Computed values

Formula, System, Theory, Remark, Result
hydrolytic scission by liquid water of the silicon–oxygen bond in Si(OH)3-OPO(OH)2 (a cluster representing phosphorus-doped silica glass), "3 additional explicit water molecules, pure water, associative mechanism", LC-ωPBE-D3(BJ)/SMD//B3LYP-D4, "this method missed its lab check; in ωB97M-V/SMD it lies below a neighboring minimum, so is no barrier from that side", "Gibbs energy of the first transition state relative to the separated reactants (Si-O forms, 25 °C) 14.0 kJ/mol"
"breaking of the Ge-Si bond in a cluster model of SiGe, GeH(GeH3)2-SiH3, on reaction with F⁻ in the aqueous phase", "3 more waters included explicitly, 1 mol dm⁻³ etchant, proceeds directly with no adduct", r2SCAN-D4/SMD//B3LYP-D4, "this method missed its lab check; no saddle was found, so a constrained structure stands in for it", "Gibbs energy of the first transition state relative to the separated reactants (Ge-F forms and Ge-Si breaks, 25 °C) 176.2 kJ/mol; Gibbs energy of the second transition state relative to the separated reactants (Ge-O forms, 25 °C) 180.3 kJ/mol"
"aqueous oxidation of the Si-H bond of Si(OH)-H on an edge of a ten-atom cage cut from silicon and capped with H, as on a (100) face (a cluster model of silicon) by H2O2", "stepwise oxidation mechanism, 3 additional explicit waters, etchant concentration 1 mol/L", ωB97M-V/C-PCM//B3LYP-D4, "this method missed its lab check; in ωB97M-V/SMD it lies below a neighboring minimum, so is no barrier from that side", "Gibbs energy of the first transition state relative to the separated reactants (Si-O forms and H transfer, 25 °C) 72.7 kJ/mol"
NH4⁺-assisted cleavage by F⁻ of the Si–O bond in a SiF3-OSiH3 cluster representing SiO2 in water, "extra explicit H2O: 3, etchant: 1 mol/L, preassociated, mechanism: associative", DLPNO-CCSD(T)/CBS//B3LYP-D4 plus ωB97M-V/SMD solvation, "this method missed its lab check; no saddle was found, so a constrained structure stands in for it; in ωB97M-V/SMD it lies below a neighboring minimum, so is no barrier from that side", "Gibbs energy of the first transition state relative to the separated reactants (Si-F forms, 25 °C) 27.5 kJ/mol"
OH⁻-induced Ge–Ge cleavage of Ge(GeH3)F2-GeH3 in water (cluster model for Ge), "3 additional explicit H₂O, etchant at 1 mol L⁻¹, associative reaction path", ωB97M-V/C-PCM//B3LYP-D4, "this method missed its lab check; no saddle was found, so a constrained structure stands in for it; in ωB97M-V/SMD it lies below a neighboring minimum, so is no barrier from that side", "Gibbs energy of the first transition state relative to the separated reactants (Ge-O forms, 25 °C) 29.5 kJ/mol"
aqueous cleavage of the Si-O bond of Si(CH3)3-OSi(OH)3 (a cluster model of a silylated oxide or low-k film) by H2O2 (keeping its O-O bond), "3 additional explicit H₂O, etchant at 1 mol L⁻¹, associative reaction path", PBE0-D3(BJ)/SMD//B3LYP-D4, "this method missed its lab check; in ωB97M-V/SMD it lies below a neighboring minimum, so is no barrier from that side", "Gibbs energy of the first transition state relative to the separated reactants (Si-O forms and 2 H transfers, 25 °C) 134.6 kJ/mol; Gibbs energy of the second transition state relative to the separated reactants (Si-O breaks and 2 H transfers, 25 °C) 135.4 kJ/mol"
water attack on Ge(OH)3-H with Ge–H bond rupture in aqueous media, "3 additional explicit water molecules, pure water, associative mechanism", r2SCAN-D4/SMD//B3LYP-D4, "this method missed its lab check; in ωB97M-V/SMD it lies below a neighboring minimum, so is no barrier from that side", "Gibbs energy of the first transition state relative to the separated reactants (Ge-O forms and 2 H transfers, 25 °C) 55.4 kJ/mol"
aqueous cleavage of the Ge-Ge bond of GeH2(GeH3)-GeH3 (a cluster model of germanium) by F⁻ with NH4⁺, "3 extra explicit H2O, [preassociated etchant] = 1 M, direct route, no adduct", PBE0-D3(BJ)/SMD//B3LYP-D4, "this method missed its lab check; no saddle was found, so a constrained structure stands in for it", "Gibbs energy of the first transition state relative to the separated reactants (Ge-F forms and Ge-Ge breaks, 25 °C) 144.6 kJ/mol; Gibbs energy of the second transition state relative to the separated reactants (Ge-O forms, 25 °C) 150.5 kJ/mol"
Si–O bond scission by the F⁻ ion in water for the SiH2(OSiH3)–OSiH3 cluster model of hydrogen silsesquioxane (HSQ), "3 additional explicit H₂O, etchant at 1 mol L⁻¹, associative reaction path", DLPNO-CCSD(T)/CBS//B3LYP-D4 plus ωB97M-V/SMD solvation, "this method missed its lab check; no saddle was found, so a constrained structure stands in for it", "Gibbs energy of the first transition state relative to the separated reactants (Si-F forms, 25 °C) 124.0 kJ/mol; Gibbs energy of the second transition state relative to the separated reactants (Si-O breaks, 25 °C) 71.2 kJ/mol"
aqueous reaction in which HF breaks the Ge-Ge bond of the Ge model cluster Ge(GeH3)(OH)2-GeH3, "3 additional explicit H₂O, etchant at 1 mol L⁻¹, associative reaction path", PBE0-D3(BJ)/SMD//B3LYP-D4, "this method missed its lab check; in ωB97M-V/SMD it lies below a neighboring minimum, so is no barrier from that side", "Gibbs energy of the first transition state relative to the separated reactants (Ge-F forms and 2 H transfers, 25 °C) 52.9 kJ/mol"
aqueous oxidation of the Si-H bond of Si(OSiH3)3-H (a cluster model of silicon's native oxide) by peracetic acid with HF, stepwise oxidation by 1 molar preassociated etchant with 3 added explicit waters, ωB97M-V/SMD//B3LYP-D4, "this method missed its lab check; in ωB97M-V/SMD it lies below a neighboring minimum, so is no barrier from that side", "Gibbs energy of the first transition state relative to the separated reactants (Si-O forms and H transfer, 25 °C) 73.1 kJ/mol"
splitting of NbO(OH)2-ONbO(OH)2 (Nb2O5 model cluster) at the Nb–O bond by H2O2 (its O–O bond remaining unbroken) under aqueous conditions, "plus 3 explicit H2O, etchant conc. 1 M, route beginning with attachment of the incoming group to the metal", PBE0-D3(BJ)/SMD//B3LYP-D4, "this method missed its lab check; in ωB97M-V/SMD it lies below a neighboring minimum, so is no barrier from that side; includes the metal's uptake of water; the metal may hold too few waters; forms with a further bridge, which can be much lower, were left out", "Gibbs energy of the first transition state relative to the separated reactants (Nb-O forms, 25 °C) 14.7 kJ/mol; Gibbs energy of the third transition state relative to the separated reactants (Nb-O forms and H transfer, 25 °C) -5.0 kJ/mol"
the aqueous cleavage of the Ge-O bond of Ge(OH)3-OGe(OH)3 (a cluster model of GeO2) by water, "3 further explicit waters, in pure water, associative path", r2SCAN-D4/SMD//B3LYP-D4, "this method missed its lab check; in ωB97M-V/SMD it lies below a neighboring minimum, so is no barrier from that side", "Gibbs energy of the first transition state relative to the separated reactants (Ge-O forms, 25 °C) 20.8 kJ/mol; Gibbs energy of the second transition state relative to the separated reactants (H transfer, 25 °C) 24.3 kJ/mol; Gibbs energy of the third transition state relative to the separated reactants (H transfer, 25 °C) 25.8 kJ/mol"
the aqueous cleavage of the Si-N bond of Si(OH)3-NHSiH3 (a cluster model of silicon nitride) by H2O2 (keeping its O-O bond), "3 further explicit waters, etchant at 1 mol/L, associative path", ωB97M-V/SMD//B3LYP-D4, "this method missed its lab check; in ωB97M-V/SMD it lies below a neighboring minimum, so is no barrier from that side", "Gibbs energy of the first transition state relative to the separated reactants (Si-O forms and H transfer, 25 °C) 84.8 kJ/mol; Gibbs energy of the second transition state relative to the separated reactants (H transfer, 25 °C) 83.1 kJ/mol"
H3O⁺-promoted acid hydrolysis of the Si-Cl bond of the halogen-etched Si model cluster SiH2(SiH3)-Cl in water, "3 additional explicit H₂O, etchant at 1 mol L⁻¹, associative reaction path", ωB97M-V/SMD//B3LYP-D4, "this method missed its lab check; no saddle was found, so a constrained structure stands in for it; probably too high, as the hydronium must stay beside the bond", "Gibbs energy of the first transition state relative to the separated reactants (Si-O forms, 25 °C) 53.6 kJ/mol"
the aqueous oxidation of the Si-Ge bond of Si(OSiH3)(GeH3)2-GeH3 (a cluster model of SiGe under its native oxide) by H2O2, "3 further explicit waters, etchant at 1 mol/L, multistep oxidation", ωB97M-V/SMD//B3LYP-D4, "this method missed its lab check; in ωB97M-V/SMD it lies below a neighboring minimum, so is no barrier from that side", "Gibbs energy of the first transition state relative to the separated reactants (Si-O forms and 2 H transfers, 25 °C) 81.3 kJ/mol"
the aqueous cleavage of the Si-Cl bond of SiH(SiH3)2-Cl (a cluster model of silicon after a halogen's etch) by water, "3 further explicit waters, in pure water, associative path", r2SCAN-D4/SMD//B3LYP-D4, "this method missed its lab check; no saddle was found, so a constrained structure stands in for it", "Gibbs energy of the first transition state relative to the separated reactants (Si-O forms, 25 °C) 29.8 kJ/mol"
the aqueous cleavage of the Si-O bond of Si(OH)3-OGa(OH)2(H2O) (a cluster model of a silicate of Ga) by acid hydrolysis with H3O⁺, "3 further explicit waters, etchant at 1 mol/L, associative path", ωB97M-V/SMD//B3LYP-D4, "this method missed its lab check; in ωB97M-V/SMD it lies below a neighboring minimum, so is no barrier from that side; includes the metal's uptake of water; the metal may hold too few waters; forms with a further bridge, which can be much lower, were left out", "Gibbs energy of the first transition state relative to the separated reactants (Si-O forms, 25 °C) 46.6 kJ/mol"
Ge-O bond breaking by HF(aq) in GeO2 modeled as a GeF3-OGe(OH)3 cluster, "3 additional explicit H₂O, etchant at 1 mol L⁻¹, associative reaction path", ωB97M-V/SMD//B3LYP-D4, "this method missed its lab check; no saddle was found, so a constrained structure stands in for it; in ωB97M-V/SMD it lies below a neighboring minimum, so is no barrier from that side", "Gibbs energy of the first transition state relative to the separated reactants (Ge-F forms and H transfer, 25 °C) 17.5 kJ/mol"
rupture of the Si–Cl bond in SiH3-Cl by hydrolysis in aqueous medium with HF as promoter, "3 additional explicit H₂O, etchant at 1 mol L⁻¹, associative reaction path", ωB97M-V/SMD//B3LYP-D4, "this method missed its lab check; no saddle was found, so a constrained structure stands in for it", "Gibbs energy of the first transition state relative to the separated reactants (Si-O forms, 25 °C) 28.2 kJ/mol"
the aqueous cleavage of the Si-O bond of SiH3-OSiH3 (a cluster model of hydrogen silsesquioxane) by HF with H3O⁺, "3 further explicit waters, etchant at 1 mol/L, its parts already together, associative path", r2SCAN-D4/SMD//B3LYP-D4, "this method missed its lab check; in ωB97M-V/SMD it lies below a neighboring minimum, so is no barrier from that side", "Gibbs energy of the first transition state relative to the separated reactants (Si-F forms and 2 H transfers, 25 °C) 53.7 kJ/mol; Gibbs energy of the second transition state relative to the separated reactants (H transfer, 25 °C) 48.8 kJ/mol"
Si–H oxidation reaction between SiH2F-H and H2O2 in water, "stepwise oxidation mechanism, 3 additional explicit waters, etchant concentration 1 mol/L", r2SCAN-D4/SMD//B3LYP-D4, "this method missed its lab check; no saddle was found, so a constrained structure stands in for it; in ωB97M-V/SMD it lies below a neighboring minimum, so is no barrier from that side", "Gibbs energy of the first transition state relative to the separated reactants (Si-O forms, 25 °C) 20.5 kJ/mol"
B–O bond cleavage in BF2-OSi(OH)3 (a borosilicate glass cluster model) by H3PO4 in aqueous solution, "3 additional explicit H₂O, etchant at 1 mol L⁻¹, associative reaction path", r2SCAN-D4/SMD//B3LYP-D4, "this method missed its lab check; no saddle was found, so a constrained structure stands in for it", "Gibbs energy of the first transition state relative to the separated reactants (B-O forms and H transfer, 25 °C) 6.5 kJ/mol; Gibbs energy of the third transition state relative to the separated reactants (B-O breaks, 25 °C) 30.8 kJ/mol"
NH3-induced splitting of the Si–N bond in a water-solvated silicon nitride cluster (Si(NH2)2F-NHSiH3), "3 additional explicit H₂O, etchant at 1 mol L⁻¹, associative reaction path", ωB97M-V/SMD//B3LYP-D4, this method missed its lab check; the vibrations don't confirm a saddle, "Gibbs energy of the first transition state relative to the separated reactants (Si-O forms and H transfer, 25 °C) 47.3 kJ/mol"